{"compound": "formation of C3H5⁻ (allyl anion) and neutral Co by DEA to gaseous Co(allyl)", "method": "B2GP-PLYP-D3(BJ)//ωB97X-D3(BJ)", "remark": "not checked against measurements", "thermochemical threshold energy at 0 K [eV]": 1.37}